Q: What does HSE06 give for Sr4SiGeF16 (C2/m)?
A: The average distance from Si to its 6 nearest neighbors is 1.704 angstrom and the average distance from Ge to its 6 nearest neighbors is 1.805 angstrom.

Q: What does r²SCAN give for La2Co4SiGeN2 (Amm2, #38)?
A: The average distance from Si to its 6 nearest neighbors is 2.374 angstrom.

Q: What does r²SCAN give for SiO2 (C2/m, #12)?
A: The average distance from Si to its 6 nearest neighbors is 1.781 angstrom.